Relaxed structures from a DFT study of V on Si's site near the interface of SiO2 on the polar faces of 4H-SiC

They can include metastable forms and reference structures, such as a clean host or a free molecule. Learned potentials proposed many of the starting structures, and made any amorphous part.

A periodic cell (C91H8O63Si119V, charge -2, net moment 1 μB), relaxed in HSE06:
282
Lattice="11.0972 0 0 -0.4268 11.089 0 -0.8096 0.6209 25.9901" pbc="T T T"
C 4.039 4.563 0.524
C 3.13 7.659 0.642
C 8.36 9.142 0.603
C 7.98 1.12 0.742
C 4.976 1.629 0.719
C 9.305 5.997 0.676
C 10.879 0.211 0.798
C 1.892 2.414 0.798
C 0.952 5.387 0.76
C 5.92 6.785 0.803
C 5.326 9.81 0.785
C 2.335 10.604 0.783
C 10.02 3.112 0.883
C 7.032 3.936 0.859
C 0.195 8.354 0.856
V 7.89 7.235 0.971
Si 2.74 5.868 1.163
Si 7.09 10.342 1.198
Si 3.632 2.878 1.267
Si 1.469 0.705 1.408
Si 6.623 2.209 1.412
Si 0.61 3.645 1.392
Si 8.764 4.393 1.415
Si 5.676 5.098 1.375
Si 4.828 8.098 1.379
Si 1.889 8.86 1.363
Si 9.988 9.573 1.365
Si 4.062 11.043 1.389
Si 9.649 1.422 1.513
Si -0.25 6.639 1.46
C 2.755 5.86 3.137
C 3.626 2.903 3.199
C 7.875 7.335 3.191
C 7.047 10.333 3.164
C 1.479 0.694 3.292
C 6.602 2.171 3.29
C 0.629 3.646 3.286
C 8.735 4.389 3.298
C 5.711 5.108 3.262
C -0.237 6.612 3.319
C 4.862 8.1 3.258
C 1.91 8.835 3.259
C 10.002 9.563 3.267
C 4.045 11.045 3.271
C 9.603 1.42 3.359
Si 2.348 4.145 3.83
Si 7.44 5.643 3.838
Si 4.445 6.36 3.838
Si 1.489 7.094 3.845
Si 6.617 8.573 3.781
Si 6.19 0.434 3.86
Si 3.192 1.189 3.874
Si 0.214 1.926 3.924
Si 8.308 2.667 3.905
Si 5.311 3.394 3.882
Si 10.441 4.88 3.898
Si 9.545 7.834 3.858
Si 3.607 9.325 3.891
Si 0.612 10.048 3.885
Si 8.726 10.776 3.889
C 4.451 6.359 5.748
C 6.591 8.582 5.724
C 6.175 0.425 5.765
C 3.188 1.184 5.782
C 0.204 1.915 5.808
C 8.299 2.65 5.793
C 5.312 3.387 5.779
C 2.349 4.14 5.751
C 10.445 4.868 5.786
C 7.44 5.612 5.757
C 1.495 7.088 5.755
C 9.581 7.83 5.771
C 3.605 9.32 5.786
C 0.621 10.045 5.789
C 8.722 10.772 5.784
Si 7.863 7.346 6.345
Si 1.482 0.682 6.404
Si 9.579 1.409 6.382
Si 6.59 2.145 6.381
Si 3.613 2.904 6.397
Si 0.641 3.647 6.38
Si 8.725 4.382 6.37
Si 5.733 5.126 6.36
Si 2.763 5.86 6.383
Si -0.221 6.601 6.359
Si 4.892 8.083 6.363
Si 1.906 8.812 6.389
Si 10.006 9.545 6.39
Si 7.017 10.283 6.386
Si 4.042 11.038 6.395
C -0.213 6.594 8.248
C 7.861 7.344 8.238
C 1.479 0.68 8.302
C 9.578 1.399 8.263
C 6.582 2.132 8.271
C 3.612 2.894 8.3
C 0.645 3.638 8.267
C 8.731 4.368 8.259
C 5.726 5.121 8.253
C 2.759 5.852 8.289
C 4.889 8.074 8.27
C 1.906 8.806 8.288
C 10.011 9.546 8.287
C 7.015 10.287 8.291
C 4.037 11.031 8.298
Si 10.04 3.114 8.845
Si 6.992 3.866 8.834
Si 9.161 6.126 8.818
Si 7.876 0.923 8.913
Si 4.884 1.66 8.942
Si 1.909 2.41 8.925
Si 4.034 4.618 8.917
Si 1.051 5.357 8.906
Si 6.166 6.841 8.883
Si 3.19 7.575 8.912
Si 0.196 8.31 8.896
Si 8.297 9.053 8.896
Si 5.311 9.791 8.919
Si 2.332 10.531 8.913
Si -0.665 11.274 8.905
C 10.052 3.094 10.711
C 6.981 3.849 10.689
C 9.162 6.123 10.672
C 7.878 0.924 10.829
C 1.906 2.412 10.835
C 4.037 4.611 10.829
C 1.051 5.345 10.821
C 6.165 6.832 10.786
C 3.193 7.57 10.823
C 0.193 8.298 10.792
C 8.295 9.047 10.796
C 5.309 9.786 10.829
C 2.326 10.527 10.806
C -0.669 11.276 10.802
C 4.879 1.652 10.875
Si 8.731 4.356 11.086
Si 1.471 0.677 11.404
Si 6.605 2.165 11.449
Si 5.771 5.094 11.384
Si 2.763 5.845 11.45
Si -0.259 6.562 11.389
Si 7.882 7.3 11.379
Si 1.896 8.8 11.413
Si 10.011 9.544 11.389
Si 7.021 10.279 11.434
Si 9.586 1.426 11.452
Si 3.599 2.902 11.5
Si 0.601 3.623 11.452
Si 4.9 8.061 11.458
Si 4.02 10.998 11.477
C 8.737 4.332 12.812
C 1.474 0.672 13.263
C 5.816 5.076 13.266
C -0.286 6.526 13.291
C 7.9 7.262 13.275
C 1.876 8.791 13.29
C 10.014 9.552 13.261
C 7.02 10.272 13.324
C 9.58 1.445 13.436
C 6.619 2.171 13.384
C 0.56 3.62 13.407
C 2.781 5.854 13.358
C 4.917 8.049 13.402
C 4.015 10.973 13.401
C 3.579 2.916 13.466
Si 10.191 4.787 13.838
Si 7.637 5.431 13.785
Si 9.594 7.806 13.835
Si 8.354 2.876 13.872
Si 4.553 6.292 13.917
Si 1.418 7.067 13.889
Si 0.615 10.039 13.876
Si 8.726 10.763 13.932
Si 6.168 0.417 13.957
Si 3.157 1.139 13.963
Si 0.224 1.866 13.99
Si 5.347 3.409 13.957
Si 2.241 4.191 14.037
Si 6.662 8.517 13.95
Si 3.553 9.206 14.032
C 8.718 4.403 15.129
H 1.254 7.139 15.335
O 4.791 6.153 15.546
O 9.539 7.923 15.465
O 0.66 10.199 15.52
O 6.063 0.395 15.57
O 2.944 1.007 15.592
O 0.431 1.646 15.649
O 5.512 3.621 15.586
O 6.987 8.537 15.58
O 3.325 8.918 15.649
O 8.729 10.482 15.562
O 1.975 4.471 15.652
Si 8.481 8.97 16.123
Si 1.52 0.522 16.221
H 8.701 4.441 16.214
Si 5.175 4.903 16.514
H 10.388 1.758 17.044
Si 6.213 0.692 17.136
Si 2.382 5.112 17.092
O 2.426 6.726 17.076
Si 3.066 8.219 17.108
O 7.444 1.71 17.312
O 3.864 4.554 17.385
O 4.876 1.408 17.707
O 6.251 5.26 17.654
O 8.733 8.873 17.687
O 4.517 8.148 17.798
O 1.202 11.448 17.817
O 10.013 1.498 17.894
O 6.055 10.349 17.85
O 2.067 9.066 18.05
O 1.494 4.561 18.319
Si 8.605 2.076 18.377
O 8.675 3.699 18.501
Si 5.562 9.027 18.65
O 8.908 6.389 18.689
Si 8.373 7.905 18.93
Si 1.453 10.274 18.942
O 6.761 8.021 19.043
Si 4.522 2.163 19.101
O 2.958 2.541 19.184
Si 5.853 4.988 19.245
O 5.444 3.437 19.365
Si 8.671 4.987 19.487
Si 1.859 3.633 19.622
O 0.05 9.946 19.648
O 8.204 1.333 19.748
H 4.808 5.884 19.727
O 4.847 9.528 19.988
O 0.492 2.923 20.107
O 7.194 5.155 20.13
O 4.929 1.122 20.245
O 9.058 8.478 20.247
O 2.492 10.617 20.151
O 9.763 4.737 20.631
Si 4.037 10.736 20.679
Si -0.993 9.557 20.837
O 2.441 4.506 20.871
Si 8.669 1.034 21.273
Si -0.528 3.476 21.264
O 9.23 10.836 21.3
O 9.551 2.323 21.705
O 1.119 6.527 21.791
O -0.186 8.842 22.027
O 7.311 0.897 22.143
Si 1.652 5.059 22.2
O 4.475 10.675 22.22
O 0.418 4.023 22.449
Si 0.193 7.448 22.781
Si 5.749 11.256 23.083
O 10.039 6.541 23.191
O 2.518 5.13 23.554
O 6.488 10.05 23.806
O 1.209 7.792 24.003
O 5.434 1.157 24.146
O 4.429 3.576 24.29
O 4.926 5.995 24.3
O 3.899 8.284 24.29
O 2.165 10.1 24.311
O 8.767 10.725 24.331
O 0.464 0.593 24.357
O 2.832 1.554 24.381
O 9.725 2.377 24.399
O 8.529 4.897 24.435
O 8.896 8.169 24.485
Si 3.71 4.979 24.644
Si 9.299 6.475 24.72
Si 7.75 9.397 24.722
Si 4.295 2.078 24.838
Si 2.376 8.573 24.773
Si 10.056 0.847 24.912
O 6.623 7.98 24.888
Si 1.505 11.416 24.925
Si 5.116 7.453 24.976
Si 8.718 3.432 25.136
O 7.42 2.332 25.391
O -0.263 6.047 25.382
H 1.01 3.037 25.692
H 4.447 10.405 25.682
H 6.24 4.553 25.755
H -0.652 8.918 25.753

A periodic cell (C91H8O63Si119V, charge -3, net moment 2 μB), relaxed in HSE06:
282
Lattice="11.0972 0 0 -0.4268 11.089 0 -0.8096 0.6209 25.9901" pbc="T T T"
C 4.046 4.555 0.525
C 9.354 5.969 0.613
C 3.125 7.663 0.641
C 8.361 9.167 0.591
C 7.981 1.119 0.75
C 4.981 1.632 0.724
C 10.889 0.201 0.8
C 1.9 2.407 0.803
C 0.983 5.377 0.756
C 5.885 6.786 0.771
C 5.329 9.813 0.788
C 2.34 10.601 0.788
C 10.033 3.092 0.882
C 7.047 3.945 0.857
C 0.192 8.346 0.864
V 7.856 7.254 1.036
Si 2.753 5.865 1.157
Si 7.102 10.338 1.188
Si 3.637 2.877 1.265
Si 1.471 0.701 1.406
Si 6.635 2.22 1.408
Si 0.617 3.644 1.386
Si 8.798 4.413 1.386
Si 5.687 5.111 1.359
Si -0.255 6.613 1.439
Si 4.828 8.094 1.366
Si 1.882 8.854 1.359
Si 9.978 9.563 1.353
Si 4.067 11.042 1.388
Si 9.657 1.412 1.509
C 2.763 5.86 3.14
C 3.63 2.903 3.202
C 7.049 10.331 3.171
C 1.482 0.691 3.296
C 6.607 2.173 3.291
C 0.634 3.644 3.289
C 8.742 4.393 3.291
C 5.718 5.111 3.26
C -0.234 6.608 3.316
C 7.876 7.335 3.266
C 4.866 8.1 3.257
C 1.912 8.833 3.261
C 10.003 9.559 3.271
C 4.048 11.045 3.274
C 9.607 1.416 3.362
Si 2.351 4.146 3.824
Si 7.449 5.643 3.841
Si 4.453 6.361 3.831
Si 1.489 7.091 3.836
Si 6.621 8.573 3.791
Si 6.196 0.434 3.855
Si 3.196 1.189 3.87
Si 0.217 1.925 3.92
Si 8.315 2.671 3.894
Si 5.317 3.398 3.874
Si 10.444 4.881 3.89
Si 9.548 7.829 3.862
Si 3.61 9.322 3.884
Si 0.612 10.045 3.88
Si 8.728 10.771 3.886
C 6.588 8.586 5.741
C 6.177 0.427 5.767
C 3.191 1.184 5.784
C 0.207 1.914 5.811
C 8.303 2.649 5.792
C 5.314 3.388 5.78
C 2.352 4.14 5.753
C 10.448 4.867 5.789
C 7.442 5.603 5.77
C 4.456 6.359 5.752
C 1.499 7.087 5.756
C 9.591 7.83 5.784
C 3.607 9.32 5.788
C 0.624 10.045 5.792
C 8.724 10.77 5.79
Si 7.866 7.344 6.337
Si 1.484 0.681 6.399
Si 9.582 1.408 6.376
Si 6.593 2.147 6.375
Si 3.616 2.904 6.391
Si 0.643 3.646 6.375
Si 8.729 4.379 6.368
Si 5.736 5.125 6.359
Si 2.767 5.86 6.378
Si -0.216 6.6 6.357
Si 4.894 8.084 6.363
Si 1.908 8.811 6.383
Si 10.01 9.543 6.389
Si 7.018 10.284 6.386
Si 4.045 11.038 6.39
C 7.863 7.343 8.24
C 1.481 0.68 8.304
C 9.58 1.4 8.265
C 6.585 2.133 8.272
C 3.614 2.894 8.302
C 0.648 3.637 8.269
C 8.734 4.366 8.265
C 5.726 5.121 8.258
C 2.76 5.851 8.291
C -0.209 6.592 8.253
C 4.889 8.074 8.277
C 1.908 8.806 8.29
C 10.013 9.547 8.292
C 7.017 10.289 8.297
C 4.039 11.031 8.3
Si 10.042 3.114 8.844
Si 6.994 3.866 8.832
Si 9.163 6.126 8.816
Si 7.878 0.925 8.911
Si 4.886 1.66 8.938
Si 1.911 2.409 8.922
Si 4.035 4.618 8.916
Si 1.053 5.356 8.904
Si 6.168 6.841 8.881
Si 3.191 7.575 8.91
Si 0.198 8.31 8.894
Si 8.298 9.053 8.893
Si 5.312 9.791 8.917
Si 2.334 10.531 8.911
Si -0.663 11.274 8.903
C 10.053 3.094 10.714
C 6.982 3.849 10.691
C 9.162 6.123 10.674
C 7.879 0.925 10.832
C 1.908 2.412 10.837
C 4.037 4.611 10.832
C 1.052 5.345 10.823
C 6.165 6.833 10.788
C 3.192 7.57 10.826
C 0.193 8.298 10.794
C 8.295 9.047 10.799
C 5.309 9.787 10.832
C 2.327 10.527 10.808
C -0.668 11.277 10.804
C 4.88 1.653 10.877
Si 8.732 4.356 11.084
Si 1.471 0.677 11.403
Si 6.606 2.165 11.447
Si 5.771 5.095 11.383
Si 2.763 5.845 11.449
Si -0.258 6.563 11.387
Si 7.882 7.3 11.377
Si 1.896 8.801 11.412
Si 10.012 9.544 11.388
Si 7.021 10.28 11.433
Si 9.587 1.426 11.45
Si 3.6 2.902 11.498
Si 0.603 3.623 11.45
Si 4.9 8.061 11.457
Si 4.02 10.999 11.476
C 8.737 4.333 12.812
C 1.473 0.673 13.264
C 5.816 5.077 13.268
C -0.287 6.526 13.292
C 7.899 7.263 13.276
C 1.876 8.792 13.291
C 10.013 9.553 13.262
C 7.019 10.273 13.325
C 9.58 1.445 13.438
C 6.619 2.172 13.387
C 0.559 3.62 13.408
C 2.781 5.855 13.36
C 4.916 8.05 13.404
C 4.015 10.974 13.403
C 3.578 2.916 13.469
Si 10.191 4.787 13.837
Si 7.637 5.432 13.784
Si 9.594 7.807 13.834
Si 8.354 2.877 13.871
Si 4.553 6.293 13.917
Si 1.417 7.068 13.888
Si 6.661 8.518 13.949
Si 0.614 10.04 13.876
Si 8.726 10.764 13.932
Si 6.167 0.418 13.958
Si 3.156 1.139 13.964
Si 0.223 1.867 13.99
Si 5.346 3.41 13.958
Si 2.24 4.191 14.038
Si 3.552 9.207 14.032
C 8.718 4.403 15.129
H 1.254 7.141 15.335
O 4.789 6.154 15.547
O 9.537 7.924 15.466
O 0.657 10.199 15.521
O 6.06 0.399 15.572
O 2.941 1.006 15.595
O 0.43 1.647 15.65
O 5.51 3.624 15.588
O 6.985 8.537 15.58
O 8.728 10.483 15.563
O 1.97 4.474 15.652
O 3.32 8.921 15.65
Si 8.478 8.97 16.123
Si 1.516 0.521 16.224
H 8.7 4.441 16.215
Si 5.171 4.905 16.515
H 10.378 1.77 17.041
Si 6.205 0.7 17.138
Si 2.377 5.114 17.094
O 2.423 6.729 17.076
Si 3.06 8.223 17.109
O 7.438 1.716 17.313
O 3.859 4.556 17.384
O 4.867 1.419 17.703
O 6.245 5.263 17.656
O 8.728 8.874 17.687
O 4.511 8.153 17.798
O 1.195 11.446 17.819
O 10.005 1.504 17.889
O 6.044 10.356 17.852
O 2.058 9.068 18.051
O 1.488 4.566 18.319
Si 8.598 2.08 18.382
O 8.667 3.704 18.502
O 8.898 6.393 18.688
Si 5.553 9.033 18.653
Si 8.365 7.909 18.933
Si 1.443 10.273 18.95
O 6.753 8.026 19.038
Si 4.511 2.168 19.102
O 2.949 2.552 19.187
Si 5.847 4.99 19.249
O 5.437 3.44 19.364
Si 8.666 4.991 19.492
Si 1.849 3.644 19.632
O 8.197 1.335 19.747
H 4.801 5.887 19.727
O 0.041 9.941 19.652
O 4.835 9.532 19.988
O 0.481 2.93 20.107
O 7.188 5.158 20.131
O 4.919 1.122 20.238
O 9.045 8.485 20.247
O 2.485 10.62 20.152
O 9.761 4.744 20.628
Si 4.029 10.74 20.689
Si 10.095 9.557 20.849
O 2.427 4.521 20.873
Si 8.657 1.038 21.279
Si -0.536 3.482 21.272
O 9.224 10.844 21.29
O 9.538 2.331 21.696
O 1.095 6.532 21.802
O -0.203 8.836 22.031
O 7.293 0.905 22.131
Si 1.639 5.071 22.214
O 4.468 10.684 22.222
O 0.416 4.019 22.451
Si 0.165 7.445 22.81
Si 5.745 11.263 23.097
O 10.025 6.525 23.212
O 2.513 5.135 23.557
O 6.483 10.073 23.819
O 1.202 7.811 24.003
O 5.423 1.175 24.139
O 4.415 3.578 24.284
O 4.921 5.991 24.286
O 3.894 8.273 24.269
O 2.185 10.105 24.314
O 8.765 10.716 24.312
O 2.824 1.558 24.39
O 9.735 2.352 24.393
O 8.544 4.852 24.412
O 0.041 11.659 24.357
O 8.93 8.185 24.488
Si 3.71 4.986 24.649
Si 7.746 9.365 24.732
Si 4.286 2.085 24.844
Si 9.291 6.463 24.774
O 6.634 7.956 24.785
Si 2.383 8.573 24.773
Si 10.054 0.822 24.91
Si 1.507 11.411 24.932
Si 5.136 7.457 24.953
Si 8.732 3.411 25.132
O 7.431 2.313 25.394
O -0.218 6.014 25.371
H 1.015 3.032 25.698
H 4.452 10.407 25.685
H 6.254 4.561 25.753
H -0.663 8.91 25.759

A periodic cell (C91H8O63Si119V, charge -4, net moment 1 μB), relaxed in HSE06:
282
Lattice="11.0972 0 0 -0.4268 11.089 0 -0.8096 0.6209 25.9901" pbc="T T T"
C 4.045 4.556 0.524
C 9.353 5.969 0.609
C 3.124 7.664 0.639
C 8.36 9.168 0.588
C 7.981 1.12 0.748
C 4.981 1.633 0.72
C 10.889 0.202 0.798
C 1.9 2.408 0.801
C 0.982 5.378 0.754
C 5.885 6.787 0.766
C 5.328 9.814 0.785
C 2.339 10.602 0.786
C 10.033 3.093 0.879
C 7.046 3.946 0.853
C 0.192 8.346 0.86
V 7.855 7.254 1.04
Si 2.751 5.866 1.16
Si 7.101 10.338 1.19
Si 3.636 2.878 1.266
Si 1.47 0.702 1.407
Si 6.635 2.221 1.407
Si 0.617 3.644 1.386
Si 8.797 4.413 1.386
Si 5.687 5.112 1.359
Si -0.256 6.613 1.439
Si 4.828 8.095 1.367
Si 1.881 8.855 1.359
Si 9.977 9.563 1.354
Si 4.067 11.043 1.388
Si 9.656 1.413 1.509
C 2.762 5.86 3.138
C 3.63 2.903 3.199
C 7.049 10.332 3.168
C 1.482 0.692 3.292
C 6.606 2.175 3.287
C 0.633 3.645 3.285
C 8.742 4.394 3.287
C 5.717 5.112 3.256
C -0.235 6.609 3.312
C 7.876 7.336 3.26
C 4.866 8.1 3.254
C 1.912 8.834 3.258
C 10.002 9.56 3.268
C 4.048 11.046 3.271
C 9.607 1.417 3.358
Si 2.35 4.146 3.827
Si 7.449 5.645 3.843
Si 4.452 6.362 3.834
Si 1.488 7.092 3.838
Si 6.621 8.573 3.794
Si 6.196 0.435 3.856
Si 3.195 1.19 3.872
Si 0.216 1.926 3.922
Si 8.315 2.672 3.895
Si 5.317 3.4 3.876
Si 10.444 4.882 3.892
Si 9.547 7.829 3.864
Si 3.61 9.323 3.885
Si 0.611 10.046 3.881
Si 8.728 10.773 3.888
C 4.456 6.359 5.749
C 6.588 8.587 5.738
C 6.177 0.429 5.763
C 3.191 1.185 5.78
C 0.206 1.916 5.808
C 8.303 2.65 5.787
C 5.315 3.389 5.777
C 2.351 4.14 5.751
C 10.447 4.867 5.784
C 7.441 5.605 5.765
C 1.497 7.088 5.752
C 9.59 7.83 5.78
C 3.607 9.32 5.783
C 0.623 10.046 5.788
C 8.724 10.772 5.787
Si 7.866 7.344 6.344
Si 1.484 0.682 6.402
Si 9.581 1.41 6.382
Si 6.594 2.148 6.38
Si 3.616 2.905 6.395
Si 0.642 3.648 6.381
Si 8.728 4.38 6.369
Si 5.737 5.126 6.365
Si 2.765 5.862 6.381
Si -0.218 6.6 6.363
Si 4.894 8.084 6.368
Si 1.908 8.811 6.385
Si 10.009 9.544 6.392
Si 7.018 10.287 6.389
Si 4.045 11.038 6.391
C 7.863 7.343 8.24
C 1.481 0.681 8.299
C 9.579 1.403 8.265
C 6.585 2.135 8.271
C 3.614 2.895 8.298
C 0.646 3.639 8.268
C 8.733 4.367 8.255
C 5.727 5.121 8.258
C 2.759 5.853 8.286
C -0.211 6.592 8.252
C 4.889 8.074 8.275
C 1.908 8.806 8.283
C 10.012 9.548 8.287
C 7.016 10.291 8.292
C 4.039 11.03 8.294
Si 6.998 3.868 8.842
Si 9.161 6.121 8.825
Si 7.878 0.926 8.921
Si 4.885 1.659 8.942
Si 1.911 2.411 8.927
Si 10.037 3.119 8.855
Si 4.033 4.62 8.92
Si 1.052 5.357 8.913
Si 6.168 6.841 8.891
Si 3.19 7.575 8.914
Si 0.198 8.311 8.897
Si 8.296 9.055 8.898
Si 5.312 9.792 8.921
Si 2.333 10.532 8.913
Si -0.664 11.274 8.907
C 10.048 3.1 10.72
C 6.987 3.852 10.697
C 9.16 6.117 10.678
C 7.879 0.928 10.835
C 1.911 2.414 10.83
C 4.034 4.615 10.824
C 1.049 5.346 10.825
C 6.167 6.832 10.792
C 3.192 7.571 10.824
C 0.197 8.298 10.787
C 8.293 9.052 10.792
C 5.309 9.787 10.83
C 2.327 10.527 10.805
C -0.668 11.274 10.797
C 4.881 1.648 10.868
Si 8.73 4.358 11.118
Si 1.469 0.68 11.403
Si 5.772 5.086 11.396
Si 2.76 5.843 11.448
Si -0.269 6.567 11.398
Si 7.893 7.3 11.389
Si 1.895 8.801 11.412
Si 10.011 9.54 11.388
Si 7.023 10.283 11.434
Si 9.594 1.433 11.46
Si 6.6 2.176 11.46
Si 3.608 2.903 11.498
Si 0.597 3.618 11.461
Si 4.902 8.059 11.459
Si 4.019 11 11.474
C 8.733 4.336 12.847
C 1.479 0.667 13.263
C 5.814 5.075 13.272
C -0.288 6.528 13.293
C 7.902 7.266 13.277
C 1.876 8.787 13.291
C 10.014 9.561 13.26
C 7.021 10.272 13.327
C 9.584 1.447 13.43
C 6.617 2.171 13.391
C 0.56 3.617 13.406
C 2.779 5.852 13.358
C 4.916 8.048 13.405
C 4.018 10.972 13.402
C 3.574 2.914 13.463
Si 7.627 5.443 13.826
Si 9.594 7.81 13.811
Si 8.355 2.868 13.907
Si 5.342 3.408 13.937
Si 10.2 4.792 13.871
Si 4.552 6.288 13.915
Si 1.411 7.061 13.888
Si 6.665 8.512 13.949
Si 0.613 10.038 13.87
Si 8.729 10.771 13.929
Si 6.171 0.42 13.956
Si 3.156 1.139 13.955
Si 0.225 1.865 13.972
Si 2.24 4.185 14.032
Si 3.554 9.205 14.024
C 8.726 4.401 15.164
H 1.255 7.134 15.336
O 9.543 7.93 15.453
O 0.664 10.193 15.52
O 6.051 0.389 15.575
O 2.945 1.005 15.591
O 0.426 1.641 15.644
O 5.489 3.614 15.582
O 4.756 6.15 15.554
O 6.985 8.545 15.585
O 8.733 10.488 15.563
O 2.005 4.454 15.658
O 3.323 8.92 15.65
Si 8.486 8.97 16.108
Si 1.517 0.522 16.209
H 8.714 4.439 16.249
Si 5.17 4.899 16.503
H 10.366 1.744 17.012
Si 6.197 0.7 17.132
Si 2.391 5.108 17.091
O 2.421 6.724 17.087
Si 3.06 8.218 17.1
O 7.423 1.719 17.324
O 3.873 4.561 17.409
O 6.252 5.254 17.646
O 4.859 1.419 17.703
O 8.734 8.873 17.678
O 4.509 8.15 17.801
O 1.198 11.446 17.811
O 10.003 1.506 17.875
O 6.037 10.362 17.861
O 2.062 9.063 18.051
O 1.495 4.563 18.319
Si 8.598 2.078 18.373
O 8.669 3.699 18.515
Si 5.552 9.031 18.649
O 8.902 6.393 18.691
Si 8.368 7.912 18.92
Si 1.448 10.274 18.936
O 6.757 8.028 19.035
Si 4.513 2.167 19.101
O 2.95 2.546 19.202
Si 5.845 4.989 19.233
O 5.439 3.438 19.373
Si 8.661 4.992 19.491
Si 1.85 3.645 19.629
O 8.209 1.328 19.743
H 4.802 5.888 19.715
O 0.048 9.947 19.65
O 4.839 9.522 19.993
O 0.48 2.935 20.107
O 7.182 5.162 20.125
O 2.489 10.62 20.145
O 4.928 1.119 20.234
O 9.049 8.488 20.237
O 9.753 4.748 20.635
Si 4.033 10.737 20.68
Si -0.999 9.558 20.84
O 2.425 4.52 20.876
Si 8.662 1.036 21.273
Si -0.539 3.485 21.269
O 9.229 10.843 21.293
O 9.54 2.33 21.697
O 1.094 6.532 21.802
O -0.203 8.835 22.025
O 7.297 0.904 22.127
Si 1.636 5.069 22.213
O 4.469 10.685 22.218
O 0.411 4.02 22.452
Si 0.163 7.446 22.807
Si 5.744 11.266 23.091
O 10.024 6.527 23.211
O 2.508 5.135 23.559
O 6.482 10.079 23.82
O 1.199 7.814 24
O 5.422 1.181 24.131
O 4.411 3.579 24.281
O 4.918 5.991 24.283
O 3.891 8.272 24.266
O 2.184 10.106 24.313
O 8.764 10.717 24.31
O 2.824 1.557 24.386
O 9.736 2.352 24.392
O 8.545 4.851 24.408
O 0.041 11.659 24.355
O 8.93 8.187 24.485
Si 3.707 4.987 24.65
Si 7.744 9.366 24.731
Si 4.285 2.086 24.842
Si 9.291 6.464 24.773
O 6.631 7.957 24.773
Si 2.381 8.573 24.773
Si 10.054 0.822 24.91
Si 1.506 11.411 24.933
Si 5.135 7.458 24.951
Si 8.732 3.411 25.131
O 7.431 2.313 25.39
O -0.219 6.016 25.368
H 1.014 3.033 25.695
H 6.254 4.563 25.75
H 4.453 10.407 25.682
H -0.663 8.911 25.757
